Compound, Space group, Functional, E_f [eV atom⁻¹]
monoclinic Ta2Nb2AsBi3, "C2, monoclinic", PET-OMAD-S (machine-learned potential), 0.16